Relaxed structures from a DFT study of atomic F adsorbed on Si-terminated NbSi2(10-12) precovered with 5.2 Cl per nm²

They can include metastable forms and reference structures, such as a clean host or a free molecule. Learned potentials proposed many of the starting structures, and made any amorphous part.

A slab (Cl8FNb27Si60), relaxed in rev-vdW-DF2 with the first 45 atoms held:
96
Lattice="14.3393 0 0 -4.658 10.7008 0 0 0 22.5" pbc="T T F"
Si 10.837 1.617 6
Si 6.56 2.243 6.037
Si -0.275 5.184 6
Si 9.787 5.81 6.037
Si 2.952 8.751 6
Si -1.325 9.377 6.037
Si 13.782 0.504 6.487
Si 2.67 4.071 6.487
Si 5.897 7.638 6.487
Nb 8.364 0.541 6.881
Si 4.105 1.081 6.863
Nb 11.592 4.108 6.881
Si 7.332 4.648 6.863
Nb 0.479 7.674 6.881
Si 10.559 8.215 6.863
Nb 0.284 2.986 7.313
Nb 3.511 6.553 7.313
Nb 6.738 10.12 7.313
Nb 1.702 0.082 7.744
Nb 4.929 3.648 7.744
Nb 8.156 7.215 7.744
Si 9.119 3.031 7.763
Si -1.993 6.598 7.763
Si 1.234 10.165 7.763
Si 12.238 1.901 8.138
Si 1.126 5.468 8.138
Si 4.353 9.035 8.138
Si 6.803 2.023 8.588
Si 2.526 2.649 8.626
Si 10.03 5.59 8.588
Si 5.753 6.216 8.626
Si -1.082 9.157 8.588
Si 8.981 9.783 8.626
Si 9.748 0.911 9.076
Si -1.364 4.478 9.076
Si 1.863 8.045 9.076
Nb 4.331 0.947 9.47
Si 0.071 1.487 9.451
Nb 7.558 4.514 9.47
Si 3.298 5.054 9.451
Nb 10.785 8.081 9.47
Si 6.525 8.621 9.451
Nb 10.589 3.393 9.901
Nb -0.523 6.96 9.901
Nb 2.704 10.526 9.901
Nb 12.013 0.501 10.287
Si 5.093 3.435 10.33
Nb 0.9 4.068 10.285
Si 8.319 7.002 10.33
Nb 4.128 7.635 10.288
Si -2.792 10.568 10.33
Si 8.221 2.297 10.701
Si 11.448 5.864 10.701
Si 0.335 9.431 10.701
Si 12.838 3.069 11.141
Si 1.726 6.636 11.141
Si 4.953 10.202 11.14
Si 2.692 2.418 11.246
Si 5.919 5.985 11.248
Si 9.146 9.551 11.247
Si 5.721 1.323 11.753
Si 8.949 4.889 11.754
Si -2.163 8.456 11.754
Nb 0.269 1.387 11.999
Nb 3.495 4.954 12
Nb 6.724 8.52 12
Si 10.472 1.844 12.172
Si -0.642 5.411 12.169
Si 2.586 8.979 12.171
Nb 3.354 0.215 12.441
Nb 6.582 3.781 12.441
Nb 9.811 7.348 12.44
Nb 7.997 0.809 12.825
Nb 11.225 4.376 12.825
Nb 0.112 7.941 12.825
Si 12.27 0.335 12.908
Si 1.155 3.906 12.904
Si 4.381 7.471 12.909
Si 4.216 2.772 13.129
Si 7.446 6.339 13.129
Si -3.668 9.906 13.128
Si 8.918 3.102 13.498
Si -2.193 6.668 13.498
Si 1.031 10.235 13.497
Si -1.133 2.886 13.745
Si 2.089 6.446 13.744
Si 5.305 10.018 13.744
Cl 3.381 1.57 14.763
Cl 6.614 5.133 14.763
Cl 9.846 8.701 14.765
Cl 6.776 0.408 15.16
Cl 10.011 3.974 15.159
Cl -1.1 7.537 15.159
F 5.556 9.659 15.314
Cl -0.808 2.431 15.782
Cl 2.403 5.981 15.781

A slab (Cl8FNb27Si60), relaxed in rev-vdW-DF2 with the first 45 atoms held:
96
Lattice="14.3393 0 0 -4.658 10.7008 0 0 0 22.5" pbc="T T F"
Si 10.837 1.617 6
Si 6.56 2.243 6.037
Si -0.275 5.184 6
Si 9.787 5.81 6.037
Si 2.952 8.751 6
Si -1.325 9.377 6.037
Si 13.782 0.504 6.487
Si 2.67 4.071 6.487
Si 5.897 7.638 6.487
Nb 8.364 0.541 6.881
Si 4.105 1.081 6.863
Nb 11.592 4.108 6.881
Si 7.332 4.648 6.863
Nb 0.479 7.674 6.881
Si 10.559 8.215 6.863
Nb 0.284 2.986 7.313
Nb 3.511 6.553 7.313
Nb 6.738 10.12 7.313
Nb 1.702 0.082 7.744
Nb 4.929 3.648 7.744
Nb 8.156 7.215 7.744
Si 9.119 3.031 7.763
Si -1.993 6.598 7.763
Si 1.234 10.165 7.763
Si 12.238 1.901 8.138
Si 1.126 5.468 8.138
Si 4.353 9.035 8.138
Si 6.803 2.023 8.588
Si 2.526 2.649 8.626
Si 10.03 5.59 8.588
Si 5.753 6.216 8.626
Si -1.082 9.157 8.588
Si 8.981 9.783 8.626
Si 9.748 0.911 9.076
Si -1.364 4.478 9.076
Si 1.863 8.045 9.076
Nb 4.331 0.947 9.47
Si 0.071 1.487 9.451
Nb 7.558 4.514 9.47
Si 3.298 5.054 9.451
Nb 10.785 8.081 9.47
Si 6.525 8.621 9.451
Nb 10.589 3.393 9.901
Nb -0.523 6.96 9.901
Nb 2.704 10.526 9.901
Nb 12.015 0.497 10.318
Si 5.103 3.436 10.322
Nb 0.895 4.054 10.285
Si 8.306 7.001 10.341
Nb 4.123 7.638 10.297
Si -2.791 10.564 10.32
Si 8.194 2.304 10.692
Si 11.446 5.859 10.704
Si 0.332 9.428 10.706
Si 12.847 3.09 11.149
Si 1.72 6.624 11.14
Si 2.727 2.421 11.217
Si 5.943 6.003 11.231
Si 9.166 9.549 11.216
Si 4.963 10.227 11.188
Si 5.725 1.335 11.736
Si -2.158 8.458 11.73
Si 8.954 4.897 11.757
Nb 0.33 1.419 11.973
Nb 3.5 4.946 12.003
Nb 6.718 8.54 12.016
Si 10.375 1.844 12.097
Si -0.638 5.431 12.133
Si 2.554 8.966 12.152
Nb 3.35 0.222 12.43
Nb 6.581 3.796 12.434
Nb 9.82 7.343 12.432
Nb 7.956 0.805 12.818
Nb 11.241 4.357 12.84
Si 12.394 0.854 12.939
Si 1.137 3.853 12.901
Si 4.352 7.275 12.9
Nb 0.089 7.954 12.868
Si 4.229 2.771 13.129
Si 7.455 6.356 13.138
Si -3.663 9.916 13.11
Si 8.902 3.09 13.498
Si -2.216 6.658 13.484
Si 0.992 10.266 13.482
Si 1.837 6.227 13.554
Si 4.647 9.434 13.75
Si -1.019 3.014 13.836
F 7.342 10.154 13.813
Cl 3.35 1.586 14.759
Cl 6.643 5.125 14.773
Cl 9.859 8.716 14.751
Cl 6.703 0.481 15.148
Cl 10.032 3.916 15.156
Cl -1.194 7.613 15.159
Cl 5.049 9.16 15.804
Cl -0.646 2.598 15.878

A slab (Cl8FNb27Si60), relaxed in rev-vdW-DF2 with the first 45 atoms held:
96
Lattice="14.3393 0 0 -4.658 10.7008 0 0 0 22.5" pbc="T T F"
Si 10.837 1.617 6
Si 6.56 2.243 6.037
Si -0.275 5.184 6
Si 9.787 5.81 6.037
Si 2.952 8.751 6
Si -1.325 9.377 6.037
Si 13.782 0.504 6.487
Si 2.67 4.071 6.487
Si 5.897 7.638 6.487
Nb 8.364 0.541 6.881
Si 4.105 1.081 6.863
Nb 11.592 4.108 6.881
Si 7.332 4.648 6.863
Nb 0.479 7.674 6.881
Si 10.559 8.215 6.863
Nb 0.284 2.986 7.313
Nb 3.511 6.553 7.313
Nb 6.738 10.12 7.313
Nb 1.702 0.082 7.744
Nb 4.929 3.648 7.744
Nb 8.156 7.215 7.744
Si 9.119 3.031 7.763
Si -1.993 6.598 7.763
Si 1.234 10.165 7.763
Si 12.238 1.901 8.138
Si 1.126 5.468 8.138
Si 4.353 9.035 8.138
Si 6.803 2.023 8.588
Si 2.526 2.649 8.626
Si 10.03 5.59 8.588
Si 5.753 6.216 8.626
Si -1.082 9.157 8.588
Si 8.981 9.783 8.626
Si 9.748 0.911 9.076
Si -1.364 4.478 9.076
Si 1.863 8.045 9.076
Nb 4.331 0.947 9.47
Si 0.071 1.487 9.451
Nb 7.558 4.514 9.47
Si 3.298 5.054 9.451
Nb 10.785 8.081 9.47
Si 6.525 8.621 9.451
Nb 10.589 3.393 9.901
Nb -0.523 6.96 9.901
Nb 2.704 10.526 9.901
Nb 12.015 0.501 10.289
Si 5.102 3.431 10.323
Nb 0.893 4.06 10.288
Si 8.305 6.997 10.33
Si -2.785 10.57 10.321
Nb 4.124 7.64 10.376
Si 8.221 2.283 10.717
Si 11.438 5.867 10.701
Si 0.296 9.433 10.695
Si 12.843 3.067 11.135
Si 4.975 10.236 11.124
Si 2.709 2.433 11.234
Si 1.734 6.648 11.181
Si 9.18 9.551 11.21
Si 5.919 5.992 11.256
Si -2.174 8.464 11.741
Si 5.742 1.324 11.756
Si 8.944 4.897 11.754
Nb 0.276 1.389 11.993
Nb 3.488 4.918 11.987
Nb 6.777 8.57 11.971
Si 2.451 8.991 12.038
Si 10.473 1.854 12.117
Si -0.65 5.42 12.141
Nb 3.353 0.225 12.429
Nb 6.579 3.773 12.443
Nb 9.807 7.352 12.43
Nb 11.222 4.361 12.825
Si 12.319 0.379 12.877
Nb 8.039 0.744 12.861
Si 1.082 3.732 12.934
Nb 0.062 7.953 12.862
Si 4.23 2.765 13.136
Si 7.434 6.375 13.12
Si 4.501 8.353 13.107
Si -3.674 9.918 13.134
Si 8.913 3.083 13.483
Si 1.596 5.993 13.54
Si -2.236 6.663 13.479
Si 1.002 10.247 13.502
Si 13.086 2.768 13.753
Si 5.619 10.387 13.911
F 4.109 7.447 14.414
Cl 3.392 1.556 14.773
Cl 6.608 5.165 14.753
Cl 9.8 8.72 14.754
Cl 6.811 0.346 15.166
Cl 9.991 3.955 15.158
Cl -1.213 7.616 15.153
Cl -0.906 2.328 15.792
Cl 5.98 10.111 15.959

A slab (Cl8Nb27Si60), relaxed in rev-vdW-DF2 with the first 45 atoms held:
95
Lattice="14.3393 0 0 -4.658 10.7008 0 0 0 22.5" pbc="T T F"
Si 10.837 1.617 6
Si 6.56 2.243 6.037
Si -0.275 5.184 6
Si 9.787 5.81 6.037
Si 2.952 8.751 6
Si -1.325 9.377 6.037
Si 13.782 0.504 6.487
Si 2.67 4.071 6.487
Si 5.897 7.638 6.487
Nb 8.364 0.541 6.881
Si 4.105 1.081 6.863
Nb 11.592 4.108 6.881
Si 7.332 4.648 6.863
Nb 0.479 7.674 6.881
Si 10.559 8.215 6.863
Nb 0.284 2.986 7.313
Nb 3.511 6.553 7.313
Nb 6.738 10.12 7.313
Nb 1.702 0.082 7.744
Nb 4.929 3.648 7.744
Nb 8.156 7.215 7.744
Si 9.119 3.031 7.763
Si -1.993 6.598 7.763
Si 1.234 10.165 7.763
Si 12.238 1.901 8.138
Si 1.126 5.468 8.138
Si 4.353 9.035 8.138
Si 6.803 2.023 8.588
Si 2.526 2.649 8.626
Si 10.03 5.59 8.588
Si 5.753 6.216 8.626
Si -1.082 9.157 8.588
Si 8.981 9.783 8.626
Si 9.748 0.911 9.076
Si -1.364 4.478 9.076
Si 1.863 8.045 9.076
Nb 4.331 0.947 9.47
Si 0.071 1.487 9.451
Nb 7.558 4.514 9.47
Si 3.298 5.054 9.451
Nb 10.785 8.081 9.47
Si 6.525 8.621 9.451
Nb 10.589 3.393 9.901
Nb -0.523 6.96 9.901
Nb 2.704 10.526 9.901
Nb 12.012 0.503 10.289
Si 5.097 3.437 10.326
Nb 0.9 4.068 10.288
Si 8.324 7.001 10.325
Nb 4.123 7.628 10.286
Si -2.792 10.568 10.325
Si 8.226 2.29 10.708
Si 11.449 5.866 10.7
Si 0.334 9.431 10.701
Si 12.838 3.067 11.141
Si 1.726 6.635 11.14
Si 4.946 10.194 11.138
Si 2.692 2.419 11.243
Si 5.922 5.988 11.245
Si 9.146 9.551 11.243
Si 5.717 1.325 11.737
Si 8.956 4.891 11.744
Si -2.161 8.457 11.75
Nb 0.272 1.39 11.996
Nb 3.499 4.958 12.001
Nb 6.728 8.521 12.004
Si 10.488 1.848 12.183
Si -0.643 5.412 12.165
Si 2.591 8.992 12.175
Nb 3.351 0.218 12.434
Nb 6.582 3.786 12.438
Nb 9.813 7.349 12.436
Nb 11.228 4.38 12.823
Nb 0.112 7.94 12.826
Si 12.285 0.33 12.911
Nb 7.969 0.833 12.868
Si 1.149 3.898 12.905
Si 4.347 7.419 12.917
Si 4.214 2.775 13.129
Si 7.458 6.334 13.123
Si -3.668 9.904 13.123
Si 8.921 3.126 13.493
Si -2.194 6.673 13.494
Si 1.007 10.234 13.491
Si 5.172 9.911 13.551
Si -1.138 2.874 13.742
Si 2.01 6.359 13.742
Cl 3.353 1.578 14.755
Cl 6.616 5.136 14.765
Cl 9.854 8.698 14.767
Cl 6.688 0.496 15.158
Cl 10.009 4.003 15.159
Cl -1.106 7.539 15.159
Cl -0.83 2.406 15.783
Cl 2.339 5.91 15.785
